Computed values

With HSE06-D3(BJ), we obtain for the band of the O-H stretch of OH bonded to Hf and O (one mode per cell) at the reacting site after the step O-HfCl3* + H2O2 → O-HfCl2(OOH)* + HCl (earlier: HfCl4 binds at O-H and loses Cl as HCl) on α-cristobalite SiO<sub>2</sub>(101) surface with 4.9 single silanol groups per nm² (1.6 nm² surface cell) (remark: not checked against measurements; the product may have lower forms) an infrared intensity (per cell, field normal to the surface) of 55 km/mol.